DFT results

optB88-vdW//rev-vdW-DF2 predicts that the reaction Ru(cod)(CO)3* → Ru(cod)(CO)2* + CO* on Ru(0001) precovered with 1.3 cod per nm² (1.59 nm² cell, cod: 1,5-cyclooctadiene) (remark: the same calculation in rev-vdW-DF2 missed its lab check on clean surfaces' barriers; no saddle, as the path falls straight to the products; the top lies below the separated reactants or products) has an energy of the proposed path's top relative to the gas-phase reactant of -4.07 eV.
optB88-vdW//rev-vdW-DF2 gives the reaction MoCp2Cl2* → MoCp2Cl* + Cl* on Mo(110) precovered with 11.4 O per nm² (1.75 nm² cell) (remark: the same calculation in rev-vdW-DF2 missed its lab check on clean surfaces' barriers; the layer has a lower arrangement that the search missed; the barrier may be far too high, as the path may not begin at the reactant's lowest pose; the layer rearranges into a higher form than its reference, and a lower one may exist; any barrier to entering the layer is left out; no saddle was found on the path) an energy of the proposed path's top relative to the gas-phase reactant of -2.20 eV.
RPBE//rev-vdW-DF2 gives the reaction SiClI3* → SiClI2* + I* on Ni/Si-terminated NiSi(010) (axes b < a < c) (remark: it probably has a faster way to split; no saddle, as the path falls straight to the products; a reactant or product has no intact minimum) an energy of the proposed path's top relative to the gas-phase reactant of 0.18 eV.
r²SCAN+rVV10//rev-vdW-DF2 gives cleavage of AlI₃* into AlI₂* and I* on RhAl(110) with Al/Rh termination and 4.9 preadsorbed I per nm² (slab area 1.01 × 10⁻¹⁴ cm² per cell) (remark: the same calculation in rev-vdW-DF2 missed its lab check on clean surfaces' barriers; the barrier may be too high, as the path starts above the reactants' lowest state; any barrier to entering the layer is left out; no saddle, and the path may rise further) an energy of the proposed path's top relative to the gas-phase reactant of -0.32 eV.